[r²SCAN+rVV10 with HSE06 band edges] Pbcn CaB2O4(001) on I-42d CuAlTe2(110): Ev(film) - Ev(substrate) = -3.13 eV, Ec(film) - Ec(substrate) = 1.98 eV
[r²SCAN+rVV10 with HSE06 band edges] R-3 ZnPtF6(11-20) on Fm-3m NaCl(100): Ev(film) - Ev(substrate) = -1.44 eV, Ec(film) - Ec(substrate) = -3.86 eV
[r²SCAN+rVV10 with HSE06 band edges] Pnma BaBr2(100) on P63/mmc InSe(0001): Ev(film) - Ev(substrate) = -2.00 eV, Ec(film) - Ec(substrate) = 2.07 eV
[r²SCAN+rVV10 with HSE06 band edges] C(110) [Fd-3m]/AgInSe2(110) [I-42d] interface: Ev(film) - Ev(substrate) = -0.42 eV, Ec(film) - Ec(substrate) = 4.01 eV
[r²SCAN+rVV10 with HSE06 band edges] BiInO3(010) [Pna21]/CaB2O4(001) [Pbcn] interface: Ev(film) - Ev(substrate) = 1.21 eV
[r²SCAN+rVV10 with HSE06 band edges] HfS2(0001) [P-3m1]/CaSc2O4(100) [Pnma] interface: Ev(film) - Ev(substrate) = -0.91 eV, Ec(film) - Ec(substrate) = -4.26 eV
[r²SCAN+rVV10 with HSE06 band edges] Lu2SiO5(10-1) [C2/c]/ZnTe(110) [F-43m] interface: Ev(film) - Ev(substrate) = -2.94 eV, Ec(film) - Ec(substrate) = 1.55 eV
[r²SCAN+rVV10 with dielectric-dependent hybrid r²SCAN band edges] AlGaAs2(112) [P-4m2] [zincblende (110)]/Ga2AsP(100) [P-4m2] [zincblende (110)] interface, coincidence cell 2 (remark: not checked against measurements): Ev(film) - Ev(substrate) = -0.07 eV, Ec(film) - Ec(substrate) = -0.06 eV
[r²SCAN+rVV10 with HSE06 band edges] CuI(11-20) [P63mc]/Sc2O3(100) [Ia-3] interface: Ev(film) - Ev(substrate) = 2.14 eV, Ec(film) - Ec(substrate) = -0.95 eV
[r²SCAN+rVV10 with HSE06 band edges] CoAsS(120) [Pca21]/AgCoO2(10-10) [P63/mmc] interface: Ev(film) - Ev(substrate) = 0.49 eV, Ec(film) - Ec(substrate) = -0.52 eV
[r²SCAN+rVV10 with HSE06 band edges] Ba2ZnAs2(010) [Ibam]/TeO3(10-11) [R-3c] interface: Ev(film) - Ev(substrate) = 3.01 eV, Ec(film) - Ec(substrate) = 0.98 eV
[r²SCAN+rVV10 with HSE06 band edges] AlSb(110) [F-43m]/CuInTe2(110) [I-42d] interface: Ev(film) - Ev(substrate) = -0.06 eV
[r²SCAN+rVV10 with HSE06 band edges] HfO2(10-1) [P21/c]/BaTiO3(110) [P4mm] interface: Ev(film) - Ev(substrate) = -0.24 eV, Ec(film) - Ec(substrate) = 2.14 eV
[HSE06] CdTe(100) [F-43m]/InSb(100) [F-43m] interface, coincidence cell 2: Ev(film) - Ev(substrate) = -0.47 eV [experiment: the interface of InSb with CdTe: valence band offset = 0.87 eV (in size, (100) face, room temperature deposit, not ordered, abrupt interface, soft X-ray photoemission)]
[r²SCAN+rVV10 with HSE06 band edges] Cmce FeSi2(010) on Cmcm BaCu4S3(010): Ev(film) - Ev(substrate) = 0.00 eV, Ec(film) - Ec(substrate) = 0.76 eV
[r²SCAN+rVV10 with dielectric-dependent hybrid r²SCAN band edges] Ga2AsP(100) [P-4m2] [zincblende (110)]/CuGaSe2(110) [I-42d] interface (remark: not checked against measurements): Ev(film) - Ev(substrate) = 0.01 eV, Ec(film) - Ec(substrate) = 0.54 eV
[r²SCAN+rVV10 with dielectric-dependent hybrid r²SCAN band edges] CuInSe2(110) [I-42d]/AlAs(110) [F-43m] interface: Ev(film) - Ev(substrate) = 0.33 eV
[r²SCAN+rVV10 with HSE06 band edges] InGaAs2(100) [P-4m2] [zincblende (110)]/VFeSb(110) [F-43m] interface: Ev(film) - Ev(substrate) = -0.23 eV, Ec(film) - Ec(substrate) = -1.12 eV
[r²SCAN+rVV10] I-42d ZnSnSb2(110) on F-43m AlSb(110) (remark: not checked against measurements): Ev(film) - Ev(substrate) = 0.48 eV, Ec(film) - Ec(substrate) = -0.72 eV
[r²SCAN+rVV10 with HSE06 band edges] P-4m2 AlInAs2(001) [zincblende (100)] on I-42d ZnSnP2(100), fit 3 (remark: not checked against measurements): Ev(film) - Ev(substrate) = 0.15 eV, Ec(film) - Ec(substrate) = -0.17 eV
[r²SCAN+rVV10 with HSE06 band edges] I-42d MgSiAs2(110) on I-42d AgAlSe2(110) (remark: not checked against measurements): Ev(film) - Ev(substrate) = 0.63 eV, Ec(film) - Ec(substrate) = 0.07 eV
[r²SCAN+rVV10 with HSE06 band edges] F-43m InSb(110) on F-43m YNiBi(110): Ev(film) - Ev(substrate) = -0.54 eV
[r²SCAN+rVV10 with HSE06 band edges] Cu2ZnGeS4(001) [I-42m]/AlGaN2(100) [Pmc21] [wurtzite (11-20)] interface: Ev(film) - Ev(substrate) = 0.77 eV, Ec(film) - Ec(substrate) = -1.96 eV
[r²SCAN+rVV10] InAs(110) [F-43m]/AgGaTe2(110) [I-42d] interface (remark: not checked against measurements): Ev(film) - Ev(substrate) = -0.20 eV, Ec(film) - Ec(substrate) = -0.79 eV
[r²SCAN+rVV10 with HSE06 band edges] P-4m2 InGaAs2(100) [zincblende (110)] on I-42d AgInSe2(110) (remark: not checked against measurements): Ev(film) - Ev(substrate) = 0.55 eV, Ec(film) - Ec(substrate) = 0.22 eV
[r²SCAN+rVV10 with HSE06 band edges] BaF2(110) [Fm-3m]/HfO2(110) [Fm-3m] interface: Ev(film) - Ev(substrate) = -3.84 eV, Ec(film) - Ec(substrate) = -0.43 eV
[r²SCAN+rVV10 with HSE06 band edges] R-3m MgAl2Se4(0001) on P63/mmc InGaO3(0001): Ev(film) - Ev(substrate) = 2.45 eV, Ec(film) - Ec(substrate) = 1.11 eV
[r²SCAN+rVV10 with HSE06 band edges] GaAs(110) [F-43m]/AlInAs2(100) [P-4m2] [zincblende (110)] interface, coincidence cell 3 (remark: this method missed its lab check): Ev(film) - Ev(substrate) = 0.21 eV, Ec(film) - Ec(substrate) = 0.12 eV
[r²SCAN+rVV10 with HSE06 band edges] GaP(110) [F-43m]/Si(110) [Fd-3m] interface, coincidence cell 2 (remark: this method missed its lab check): Ev(film) - Ev(substrate) = -0.42 eV, Ec(film) - Ec(substrate) = 0.68 eV [experiment: the interface of Si with GaP: valence band offset = 0.8 eV (Si's edge is the higher, (110) face, amorphous or crystalline Si on GaP(110), photoemission), conduction band offset = 0.33 eV (in size, (110) face, amorphous or crystalline Si on GaP(110), photoemission)]
[r²SCAN+rVV10 with HSE06 band edges] Pnma Na2S5(011) on Pnma YAlO3(100): Ev(film) - Ev(substrate) = 1.71 eV, Ec(film) - Ec(substrate) = -2.86 eV
[HSE06] CdGeAs2(110) [I-42d]/AlInP2(112) [P-4m2] [zincblende (110)] interface (remark: not checked against measurements): Ev(film) - Ev(substrate) = 0.67 eV, Ec(film) - Ec(substrate) = -1.06 eV
[HSE06] GaAs(110) [F-43m]/AlInP2(100) [P-4m2] [zincblende (110)] interface (remark: not checked against measurements): Ev(film) - Ev(substrate) = 0.64 eV, Ec(film) - Ec(substrate) = -0.21 eV [experiment: the interface of GaAs with In0.5Al0.5P: valence band offset = 0.62 eV (GaAs's edge is the higher), conduction band offset = 0.31 eV (In0.5Al0.5P's edge is the higher)]